DFT results

r2SCAN+rVV10 predicts that t-phase HfO₂ (space group P42/nmc) with 3.12 cation% Ba and 3.12 cation% W (fully relaxed Hf₃₀BaWO₆₄ supercell, one special quasi-random structure) (remark: the tetragonal cell is distorted, and is tetragonal only on average) has an effective coordination number (ECN) of O of 3.2 and an average bond length lav of O of 2.120 angstrom. DFT-HSE06 predicts that the point defect Nb_Al in Al₇BN₈ (Cm, #8) (at the 4b lattice site of an ordered alloy, with 4 nitrogen neighbours averaging 1.90 Å from the site, atoms exchanged with the pure elemental phases) (remark: a hybrid suits this metal reservoir poorly; not checked against measurements) has a formation energy for EF in the middle of the band gap of 2.27 eV, an energetically most favorable charge state, Fermi level halfway between VBM and CBM of 2 e, an E_form at the VBM (q = +2) of -2.78 eV, an E_form at the VBM (q = +1) of 0.04 eV, an E_form at the VBM (q = 0) of 3.47 eV and an E_form at the VBM (q = -1) of 7.61 eV. RPBE predicts that a single adatom of Co at a step of type A (square microfacet) on Ru(0001) (remark: the same calculation in r2SCAN+rVV10 missed its lab check on barriers) has an Ed on the upper terrace (hop mechanism) of 0.270 eV, an Ed for hopping along the lower side of the step edge of 0.765 eV, an energy barrier for an adatom at the upper step edge to hop down to the lower terrace of 0.542 eV, a Schwoebel barrier for hopping over the step edge (descent saddle less terrace saddle) of 0.411 eV, a push-out barrier for step descent, from the upper edge of 0.655 eV and a Schwoebel barrier for exchange at the step edge (descent saddle less terrace saddle) of 0.525 eV. r2SCAN-D4/SMD//B3LYP-D4 with no outer waters predicts that the reaction of [Zr(OH)₂(H₂O)₆]²⁺ with C₂H₄O₂ in water to give [Zr(C₂H₃O₂)(OH)(H₂O)₅]²⁺ and 2 H₂O (ligand, in any protonation state: acetate) (remark: not checked against measurements, and ωB97M-V/SMD's mean absolute error on binding constants is 9.3 log units) has a decimal logarithm of the equilibrium constant K at 25 °C of 4.5.